Calculations on potassium barium phosphate (KBaPO4) in No. 62 with r2SCAN meta-GGA yield an elastic constant (C44) of 29.0 GPa, an elastic constant (C55) of 35.7 GPa and an elastic constant (C66) of 35.2 GPa.
With r2SCAN meta-GGA, we obtain for Ce4Rh4Si3 in No. 15 an elastic constant (C46) of 8.1 GPa.